Simulation summary

compound	space group	system	functional	remark	result
the reaction BF2* → BF* + F* on W(110)	-	-	harmonic transition-state theory on r2SCAN+rVV10//rev-vdW-DF2	the same calculation in rev-vdW-DF2 missed its lab check on barriers	log10 k_fwd (s⁻¹) at 200 °C 9.9; log10 k_fwd (s⁻¹) at 300 °C 10.4; log10 k_fwd (s⁻¹) at 400 °C 10.7; log10 k_b (s⁻¹ per site, unit coverages) at 300 °C 4.6
gas-phase reaction Ta(NMe2)3 → Ta(NMe2)2 + NMe2	-	-	a collision-limit estimate on PBE0-D3(BJ)	not checked against measurements	upper-bound log10 k(p→∞) at 200 °C, with k in s⁻¹ -18.9; upper-bound log10 k(p→∞) at 300 °C, with k in s⁻¹ -12.2; upper-bound log10 k(p→∞) at 400 °C, with k in s⁻¹ -7.5
titanium trialuminide (Al3Ti)	I4/mmm, No. 139	Ti_Al, the 2b Al site, D022 structure	PBEsol + dilute-defect thermodynamics	not checked against measurements	effective energy of formation of the defect at low temperature, stoichiometric crystal 1.25 eV
stack of SiO2 on relaxed Si0.75Ge0.25(001)	-	interface 1	hybrid DFT (HSE06)	one small model of the interface; the alloy is an ordered stand-in; this method missed its lab check	VBO (VBM of Si0.75Ge0.25 minus VBM of amorphous SiO2) 4.16 eV; ΔE_C = E_C(a-SiO2) − E_C(Si0.75Ge0.25) 2.31 eV
CN on Rh(211)	-	-	RPBE//rev-vdW-DF2	the same calculation in rev-vdW-DF2 missed its lab check	ΔE_f (vs. CH4(g), NH3(g), H2(g)) 1.94 eV
SiFI2 on Ni/Si-terminated NiSi(111)	-	-	r2SCAN+rVV10//rev-vdW-DF2	the same calculation in rev-vdW-DF2 missed its lab check	formation energy relative to HF(g), SiH4(g), HI(g) and H2(g) -4.22 eV
Al2O3 (amorphous) on Ga2O3(-201) (β phase)	-	O atom (bonded to 4 Al at 1.78 to 2.10 Å; 3.2 Å into the amorphous Al2O3 from the interface) in a stack	HSE06 ΔSCF	atoms' shifts narrowly missed their lab check; one small model of the interface; the glass has partly ordered; includes this model's interface dipole	ΔE_B(O 1s) relative to the average inside β-Ga2O3 0.26 eV
amorphous HfO2 with 6.7 OH per 100 Å² of surface	-	methoxo(methyl)bis(methylcyclopentadienyl)hafnium adsorbed on a full inhibitor layer of aniline (bound by aniline + OH* → C6H6N* + H2O; 4.2 per nm²), less one molecule per cell,, 1.19 nm² cell	transition-state theory on HSE06-D3(BJ)//r2SCAN+rVV10	not checked against measurements; one patch of a glass that a learned potential made; with estimated vibrations	Arrhenius parameter E_a of molecular desorption at 250 °C 0.88 eV; log10(k_des/s⁻¹) for molecular desorption at 150 °C 8.2; log10(k_des/s⁻¹) for molecular desorption at 250 °C 10.3; log10(k_des/s⁻¹) for molecular desorption at 350 °C 11.6
the gas-phase reaction Ta(NEt2)5 + H2O → Ta(NEt2)4(OH) + HNEt2	-	-	PBE0-D3(BJ)	-	imaginary frequency of the transition state (absolute value) 636 1/cm; breaking O-H bond length in the transition state 1.117 Å; breaking Ta-N bond length in the transition state 2.265 Å; d_TS(N-H), forming bond 1.436 Å; d_TS(Ta-O), forming bond 2.309 Å
wurtzite-type Al0.67Sc0.33N containing 4.17 at.% substitutional arsenic on an anion basis	-	stress-free, one quasi-random Al32Sc16N46As2 cell	DFT (r2SCAN)	the same calculation in r2SCAN+rVV10 missed its lab check	thickness-mode electromechanical coupling coefficient kt² 12.1 %
amorphous SiO2 with 4.1 OH per 100 Å² of surface	-	reaction O-H* + MoO2Br2 → O-MoO2Br* + HBr at a full inhibitor layer of (dimethylamino)trimethylsilane (bound by SiMe3(NMe2) + H* → SiC3H9* + C2H7N; 2.8 per nm²), less one molecule per cell,, 1.45 nm² cell, gas at 10 Pa	transition-state theory on rev-vdW-DF2//r2SCAN+rVV10	not checked against measurements; one patch of a glass that a learned potential made; the slab has a lower form; with estimated vibrations	Arrhenius activation energy E_a with the adsorbed state as initial state, T = 400 °C 0.72 eV; log10 of the rate constant from the adsorbed state in s⁻¹ at 400 °C 7.3; base-10 logarithm of the reverse rate coefficient in s⁻¹ at 400 °C 9.0; E_a for desorption of the gaseous product (Arrhenius, 400 °C) 0.23 eV; log10 k in s⁻¹ for the product desorption step at 400 °C 13.0; log10 of the reactive uptake coefficient at 400 °C -7.2
SiH2F2* → SiHF2* + H* on the Si-terminated NiSi2(111) surface	-	-	r2SCAN+rVV10//rev-vdW-DF2	not checked against measurements	reaction energy for separately adsorbed reactants and products -0.85 eV
clean NiAl(110)	-	Al atom (bonded to H and N, and to 2 Ni of the surface) of intact adsorbed AlH3(NMe3), coverage 1.08 per nm²	PBEsol ΔSCF on r2SCAN+rVV10 geometries	not checked against measurements	core-level Al 2p3/2 binding-energy shift (relative to Al bonded to 3 H and N in gaseous AlH3(NMe3), after adding the adsorbate-free surface's work function) -0.44 eV
Si-N bond breaking by 2 HF (aqueous, Si3N4 cluster model Si(NHSiH3)2F-NHSiH3)	-	3 further explicit waters, etchant at 1 mol/L, its parts already together, associative path	ωB97M-V/C-PCM//B3LYP-D4	this method missed its lab check	complexation free energy at 25 °C (reactant complex minus separated reactants) 44.5 kJ/mol; free energy of the Si–F bond-forming transition state TS1 relative to the isolated reactants at 25 °C 50.6 kJ/mol; ΔG of the first intermediate (adduct) vs. separated reactants at 25 °C -2.5 kJ/mol; second-intermediate free energy referenced to the free reactants (adduct, 25 °C) 8.2 kJ/mol; ΔG of TS2 vs. separated reactants (Si–N cleavage, 25 °C) 20.1 kJ/mol; ΔG(separated reactants → product complex) at 25 °C -58.1 kJ/mol
isolated system of one neutral palladium atom and one neutral tantalum atom	-	lowest electronic state found, positive if the Ta end is positive	scalar-relativistic r2SCAN	-	dipole moment μ at an interatomic distance of 0.4 Å -0.73 D; dipole moment μ at an interatomic distance of 0.45 Å 0.52 D; dipole moment μ at an interatomic distance of 0.5 Å 1.20 D; dipole moment μ at an interatomic distance of 0.6 Å 2.98 D; dipole moment μ at an interatomic distance of 0.7 Å -0.23 D; dipole moment μ at an interatomic distance of 0.8 Å 2.62 D
wurtzite AlN with Sc on 50% of the cation sites, with the dopants confined to every second basal plane	-	stress-free, Al24Sc24N48 cell	r2SCAN+rVV10	-	unit-cell parameter a 3.321 Å; cell parameter c 5.147 Å
amorphous In-Hf-Zn oxide (In:Hf:Zn = 3:1:2)	-	-	DD-PBE0	a learned potential made the glass; not checked against measurements; larger cells give narrower gaps	theoretical energy gap including band-tail states 3.22 eV
polar orthorhombic (Pca21) ZrO2 with Sn on 18.8% of the cation sites	-	stress-free, one quasi-random Zr26Sn6O64 cell, lowest unconstrained path found for polarization reversal in 32 formula units	HSE06 on r2SCAN+rVV10 geometries	-	theoretical electronic band gap (at the transition state) 5.39 eV
Mg-Mo co-doped wurtzite AlN with 25% Mg and 8.33% Mo on the cation sites	-	stress-free, one quasi-random Al32Mg12Mo4N48 cell	hybrid DFT (HSE06)	the same calculation in r2SCAN+rVV10 missed its lab check	electronic dielectric constant in the basal plane 4.80; extraordinary component of the high-frequency dielectric tensor, E ∥ c 5.03
(O2)_i in amorphous In–Ga–Zn–O (In:Ga:Zn = 1:1:2)	-	charge 0, as a triplet O2 molecule, with O bonded to no metal, and O bonded to no metal	DFT (r2SCAN)	a learned potential made the glass	O–O bond length 1.212 Å; wavenumber of the highest harmonic normal mode of the defect in a frozen host 1528 1/cm; mean QTAIM charge of those O atoms -0.07 e
SiBr4(a) → SiBr3(a) + Br(a) on the Si-terminated (111) face of TiSi2, Strukturbericht C54	-	-	harmonic transition-state theory on RPBE//rev-vdW-DF2	the reactant is unbound in this method, so this means little	log10 k_fwd (s⁻¹) at 200 °C 6.2; log10 k_fwd (s⁻¹) at 300 °C 7.3; log10 k_fwd (s⁻¹) at 400 °C 8.1
an extra Ru atom in hydrogenated amorphous carbon (a-C:H) with 36% H	-	charge 0, mean over cells	r2SCAN+rVV10 on r2SCAN geometries	not checked against measurements; the glass is a bond-switching model; a saddle is unconfirmed	ΔE‡ for 10 Å migration from the lowest-energy site 3.60 eV
polar Pca2₁ phase of Hf0.5Zr0.5O2 with 6.25 cat.% Lu and 6.25 cat.% Ta	-	stress-free, one quasi-random Hf14Zr14Lu2Ta2O64 cell, lowest unconstrained path found for polarization reversal in 32 formula units	HSE06 on r2SCAN+rVV10 geometries	-	theoretical electronic band gap (at the transition state) 5.50 eV
c-Ge (Fd-3m) at a substitutional P doping level of 3.4×10²⁰ cm⁻³ (atomic fraction 0.781%)	-	periodic array of neutral dopants, at the undoped r2SCAN lattice, no spin-orbit coupling, conduction band edge taken at L	TASK on r2SCAN geometries	the same calculation in HSE06 missed its lab check	ΔE_BM (pristine host, rigid-band model, equal electron density) 0.375 eV; optical mass for the same number of electrons added to the frozen bands of the undoped host 0.150 m0; unscreened plasma frequency ħω_p (rigid-band model of the undoped host, same electron density) 1.77 eV